Simulation summary

InLa2Ni4Si3 (P-4m2) | r2SCAN meta-GGA | a-axis length 4.168 Å | lattice constant c 9.833 Å | mass per unit volume 6.919 g/cc | mean nearest-neighbor separation 2.546 Å | shortest center-to-vertex distance in the La coordination polyhedron 3.135 Å | longest La–X distance (X = first-shell neighbor) 3.479 Å
2H-tin disulfide (P-3m1), [1-100]–[11-20] shear strain: +3.6% | r2SCAN0 | calculated energy gap 3.12 eV [measured: SnS2 (P-3m1): band gap = 2.28 eV (single crystal, p-type, halogen-free vapor transport, 5% excess sulfur)]
Ga2Po4Zn (Aem2) | r2SCAN meta-GGA | calculated energy gap 0.36 eV
Ba2BiI (P4/mmm) | PET-OMat-S (machine-learned potential) | minimum optical phonon frequency ω_min at the Γ point (imaginary modes negative) 27.74 1/cm
MgNi5 (P-62m) | MACE-MPA-0 (machine-learned potential) | Hill-averaged shear modulus GH 56.02 GPa | E_VRH 144.8 GPa | second-order elastic constant C11 166.3 GPa | second-order elastic constant C12 62.02 GPa | second-order elastic constant C13 88.91 GPa | second-order elastic constant C33 280.0 GPa
Ba2SrHf3O9 (Cmmm) | DFT (PBEsol) (remark: doubtful) | formation enthalpy -3.50 eV/atom
Hf3S2Se6Zr (P3m1), in the Hf3TiS2Se6 lattice | rev-vdW-DF2 (remark: doubtful: the gap is so narrow that the bands may be crossed or inverted) | calculated lowest direct bandgap 0.906 eV
Ba6InAu (I4/mmm) | PET-MAD-S 1.6 (machine-learned potential) | Hill-averaged shear modulus GH 6.35 GPa | E_VRH 16.29 GPa | second-order elastic constant C11 18.25 GPa | second-order elastic constant C12 10.85 GPa | second-order elastic constant C13 9.65 GPa | second-order elastic constant C33 16.05 GPa
BaO6SrZr2 (Amm2), -1% (100) biaxial strain | DFT (PBEsol) | longest Ba–X distance (X = first-shell neighbor) 3.001 Å | out-of-plane strain ε⊥ for the (100) orientation 0.509 %
half-Heusler HfPbPt (F-43m) | DFT-LDA | effective mass of electrons 0.71 m_0
CaO8SrY4 (F-43m), -2.4% (001) biaxial strain, out-of-plane dimension fixed | HSE06 hybrid DFT | calculated lowest direct bandgap 5.970 eV
CsP2TlZn2 (P-3m1) | DFT (PBEsol) (remark: without LO-TO splitting) | ω_max(Γ) 330 1/cm